rev-vdW-DF2 run on GeF2 (Pnma), +3% uniaxial strain along [010] finished: distance from F to its farthest first-shell neighbor = 2.002 Å, strain averaged over the two transverse directions = -0.774 %